First-principles data

According to r2SCAN+SOC, SrPdPt$_{2}$O$_{6}$ (space group Cmmm, No. 65) (remark: The undoped crystal's own electrons and holes change the coefficient by 10 μV/K or more up to 10¹⁸ per cm³ at 300 K, up to 10²⁰ at 600 K and up to 10²⁰ at 900 K, and the second set's often at heavier doping and lower temperature too. Those values hang on the gap, and on giving electrons and holes the same relaxation time. r2SCAN usually makes a gap too narrow. HSE06 gives these bands a gap of 1.67 eV) has a undoped Seebeck coefficient (c, 300 K) of 160 μV/K, a undoped Seebeck coefficient (c, 600 K) of 90 μV/K and a undoped Seebeck coefficient (c, 900 K) of 27 μV/K. At the r2SCAN+SOC level, anti-CdCl2-type caesium oxide (space group R-3m, No. 166) shows a undoped Seebeck coefficient (900 K) of -793 μV/K.